Calculated properties

At the r2SCAN+rVV10 level, RuBrCl₇ [C2] shows a cell volume per atom of 25.9 Å3/atom.